DFT results

orthorhombic W3S2Te2Se2 (Imm2, No. 44) was studied in r2SCAN+rVV10, where its energy of mixing from W3S2Se4 and W3S2Te4 in the P-6m2 structure equals -1.154 meV/atom.